DFT results

Ca5Cu2In in Fmmm, Zn substituting for In, 1 in 4
functional: DFT (LDA)
average DOS within approximately ±0.4 eV of the Fermi level: 0.696 states/eV per atom

Pd₃Se₂ in No. 155, neutral palladium-on-selenium antisite, Pd-rich limit, 45-atom supercell
functional: DFT (PBEsol)
ΔE_f: 2.2 eV

Mg2Zr2Ti in I4/mmm, (110) surface, 4.3 Å film
functional: PET-MAD-S 1.6 (machine-learned potential)
surface energy γ: 1.3 J/m2

CeKSe₄(100) in No. 125, 6.3 Å thin film
functional: DFT (PBEsol)
surface energy γ: 0.6 J/m2

Hf3TiS2Se6 in C2
functional: TASK
orientationally averaged effective hole mass (harmonic average): 0.296 m0

InPdU in No. 189
functional: DFT (PBEsol)
average DOS within approximately ±0.4 eV of the Fermi level: 2.234 states/eV per atom
degree of spin polarisation around E_F: 72.68 %
maximum local spin moment: 2.039 μ_B
lab value: ordered moment = 1.5 μB (ZrNiAl type, single crystal, for U, square-up +-++- structure below 8.5 K, neutron diffraction)

IrPdTi₆ in No. 200, silver substituting for iridium, 1 out of 4
functional: optB88-vdW
remark: doubtful: it includes the strain energy of another functional's geometry
substitution energy E_sub: 2.2 eV

Co2AuSi4 in R-3m, Li substituting for Au, 1 in 4
functional: DFT (PBEsol)
substitution energy E_sub: 0.3 eV

PdAu3 in P63/mmc
functional: PBEsol+DMFT
highest long-lived on-site d-electron moment in the paramagnetic (PM) phase: 0.015 μ_B
largest instantaneous d-shell moment m_inst: 0.624 μ_B
quasiparticle mass enhancement 1/Z: 1.014

Pt₂ScSi₂(100) in No. 129, 9.7 Å thin film
functional: hybrid DFT (HSE06)
remark: doubtful: it includes the strain energy of another functional's geometry
surface energy γ: 1.7 J/m2

Cu₂TeY₂ in No. 187
functional: DFT (r2SCAN)
volume per atom: 23 A^3/atom

Ba₃I₂Si in No. 70, tin substituting for silicon, 1 out of 4
functional: HISS
calculated width of the largest electronic gap close to E_F: 0.685 eV
calculated energy gap between occupied and unoccupied states: 0.685 eV